First-principles data

OFR2 run on cubic Mn3Sn (Fm-3m, cubic) (remark: not the ground state) finished: calculated band gap = 0.00 eV [lab value: Mn3Sn (P63/mmc): band gap = 0 eV (a metal, no gap)]
PBEsol run on ε-Au3In, under +0.75% shear between [010] and [100] finished: calculated band gap = 0.00 eV
HSE06 run on AuZn2Ge (P4/mmm) finished: calculated band gap = 0.00 eV
r2SCAN run on monoclinic Zr2CoGe2 (C2/m, monoclinic), at p = 15 GPa finished: calculated band gap = 0.00 eV
HSE06 run on rhombohedral Hg4CdSe2Te3 (R3m, rhombohedral) finished: calculated band gap = 0.00 eV
HSE06 run on trigonal As3Al5N7P (P3m1, trigonal), in the In3Al5N7P lattice finished: calculated band gap = 0.00 eV
HSE06 run on orthorhombic Ta3Ag (Cmmm, orthorhombic), at p = 8 GPa finished: calculated band gap = 0.00 eV
HSE06 run on CoRuFe16 (C2/m) finished: calculated band gap = 0.00 eV